HSE06 + Boltzmann transport with a constant mean free path gives rhombohedral Ti8C5 (space group R-3m, No. 166) (r2SCAN-relaxed structure) (remark: not checked against measurements) a transverse orbital magnetoresistance Δρ/ρ (averaged over three axes, with field times mean free path at 100 T nm) of 5.2 %, a transverse orbital magnetoresistance Δρ/ρ (averaged over three axes, with field times mean free path at 1000 T nm) of 110 %, a longitudinal orbital magnetoresistance Δρ/ρ (averaged over three axes, with field times mean free path at 100 T nm) of 2.6 % and a longitudinal orbital magnetoresistance Δρ/ρ (averaged over three axes, with field times mean free path at 1000 T nm) of 46 %. transition-state theory on PBE0-D3(BJ) gives the gas-phase reaction Zn(OMe)2 + NH3 → Zn(NH2)(OMe) + MeOH (remark: not checked against measurements; the saddle lies below the separated products; the reactants first form a complex; the barrier from the reactants' complex may be much higher) a log10 of the rate per molecule in s⁻¹ under 100 Pa of the co-reactant (200 °C) of 4.2, a log10 of the rate per molecule in s⁻¹ under 100 Pa of the co-reactant (300 °C) of 4.0 and a log10 of the rate per molecule in s⁻¹ under 100 Pa of the co-reactant (400 °C) of 3.8. transition-state theory on r²SCAN+rVV10 gives one H2O molecule in a-SiO2 (at the bottleneck of one simulation cell, centered 2.11 Å from the nearest atom of the unperturbed glass, shortest guest–host contact H···O 1.79 Å) (remark: this method missed its lab check on average over such films; a learned potential made the glass; uncertain by an order of magnitude or more; a real film may be far more permeable) a log10 of the permeability in mol/(m s Pa) (that cell's, dilute gas, 200 °C) of -17.7, a log10 of the permeability in mol/(m s Pa) (that cell's, dilute gas, 400 °C) of -17.0 and a log10 of the permeability in mol/(m s Pa) (that cell's, dilute gas, 900 °C) of -16.1. HISS predicts that N substituting for the Si atom at a dangling-bond site (three Si back bonds) near the Al2O3/Si(001) interface (0.9 Å into the silicon from its upper (001) interface with Al2O3 (interface 1)) (remark: one site in one model; shallow levels aren't counted) has a stable charge across the gap of Si of 0.00 e. RPBE//rev-vdW-DF2 gives the dissociation step *SiF3CH3 → *CH3 + *SiF3 on the (110) facet of Mo (remark: not checked against measurements) a reaction energy (each species adsorbed separately) of -0.59 eV. r²SCAN+rVV10 on rescaled rev-vdW-DF2 geometries gives substitutional Ti at the Co site 0.7 Å below the Si-terminated CoSi2(111) surface (remark: the same calculation in rev-vdW-DF2 missed its lab check on pure metals; the thin clean slab is slightly more stable with its upper planes slid) a substitution energy (Ti taken from solid Ti, Co returned to ferromagnetic solid Co) of 0.86 eV. HSE06 gives a threefold-coordinated Si atom with one dangling bond and three C neighbours, near the interface between SiO2 and the polar (0001) and (000-1) faces of 4H-SiC (model no. 2) (0.7 Å into the 4H-SiC from interface 1, the Si face, (0001), of 4H-SiC against SiO2, total charge 0, reaction: Si• + H2 → Si-H + H) (remark: one path at one site in one model; this method missed its lab check) an energy of the initial state relative to the neutral dangling bond alone and H2 in the gas of 0.55 eV, an energy of the transition state relative to the neutral dangling bond alone and H2 in the gas of 1.16 eV, an energy of the final state relative to the neutral dangling bond alone and H2 in the gas of 1.12 eV and a reaction energy from separated reactants to separated products of 0.79 eV. one-shot HSE06 on r²SCAN+rVV10 orbitals and geometries predicts that a free-standing (110) film of 8 cation layers cut from tetragonal (P42/nmc) Hf0.5Zr0.5O2 (indexed on a 3.6 × 3.6 × 5.2 Å cell, Hf and Zr in alternate planes, with 2 H2O taken up on each face per 26 Å² cell) (remark: not checked against measurements; it may have no barrier to the lower form; only metastable) has an energy relative to the bulk monoclinic (P21/c) phase and free H2O at 0 K of 100.0 meV per cation. RPBE-D3//r²SCAN+rVV10 predicts that SiH(NMe2)3 adsorbed on fluorinated monoclinic HfO2(001), with 7.6 bridging F per nm² (not dissociated, surface concentration 0.95E14 cm-2) (remark: not checked against measurements; partly dissociated, with a bond stretched by over 18%; one of several forms of this termination; the surface is metastable, as it has a lower form) has an adsorption energy (negative if bound) of -1.22 eV. scalar-relativistic PBE0 predicts that an isolated As⁰–I⁰ atom pair (lowest electronic state found, classical scattering, repulsive part of the potential, vs. center-of-mass energy) (remark: not checked against measurements) has a momentum-transfer cross section (at 100 eV) of 5.04 Å², a momentum-transfer cross section (at 300 eV) of 3.12 Å², a momentum-transfer cross section (at 1000 eV) of 1.73 Å² and a momentum-transfer cross section (at 3000 eV) of 0.903 Å². rev-vdW-DF2//r²SCAN+rVV10 predicts that the etch step *WO2 + *Cl → WO2Cl(g) (the W is an adatom, and takes Cl from the terrace) on Cl-covered W(110) (0.9 Cl atoms per nm² on the terrace) (A = 1.13 nm² per surface cell) (remark: not checked against measurements; the open-shell product is less sure) has a reaction energy (to the separated products) of 5.83 eV, a desorption energy of the gaseous product of 5.15 eV and a desorption energy of the gaseous product (from its lowest adsorbed form found) of 5.21 eV. optB88-vdW//rev-vdW-DF2 gives the reaction Ti(CH3)Cl3* → Ti(CH2)Cl3* + H* on Al-terminated γ-TiAl(110) (remark: this method puts whole depositions too far uphill) a reaction energy (each species adsorbed separately) of 0.09 eV. r²SCAN+rVV10 gives a two-dimensional SnTe monolayer with the SnS-type lattice (subjected to -2% biaxial strain, after structural optimization of a polar input geometry) (remark: not checked against measurements) a shortest Sn-Te distance (Sn with 5 neighbors) of 2.90 Å and a longest Sn-Te distance (Sn with 5 neighbors) of 3.24 Å. a collision-limit estimate on PBE0-D3(BJ) gives the gas-phase reaction MgCl(OSiMe3) → MgCl + OSiMe3 (remark: not checked against measurements) a log10 of an upper bound on the high-pressure rate constant in s⁻¹ (200 °C) of -31.2, a log10 of an upper bound on the high-pressure rate constant in s⁻¹ (300 °C) of -22.5 and a log10 of an upper bound on the high-pressure rate constant in s⁻¹ (400 °C) of -16.4. RPBE on rescaled r²SCAN geometries gives an unsupported (111) film with a thickness of 0.71 nm, made of cubic Al3Sc (space group Pm-3m, No. 221) (3 atomic layers thick, top surface covered by an ordered fluorine overlayer at 3.5 atoms nm⁻², T = 300 K, current ∥ [10-1]) (remark: not checked against measurements) a ballistic conductance per width of 2.52 G₀/nm, a ballistic conductance per cross-sectional area of 0.273 ×10¹⁵ S/m², a ratio to the bulk's ballistic conductance per area of 0.486, a ratio to the bulk's conductivity (at the same constant relaxation time) of 0.269 and a ratio to the clean film's ballistic conductance (along the same crystal direction) of 0.779. DD-PBE0 on HSE06 geometries gives a complex of a substitutional In dopant and a substitutional Ga dopant in Si (charge -1, spin 1/2, about C3v symmetry, nucleus: In with 3 Si at 2.52 Å and 1 Ga at 2.68 Å, part of the defect, 2.68 Å from the atom with the most spin) (remark: the isotropic part lacks core polarization) an isotropic ¹¹⁵In hyperfine coupling a of 87.0 MHz and an axial ¹¹⁵In hyperfine coupling b (A∥ = a + 2b) of 122 MHz.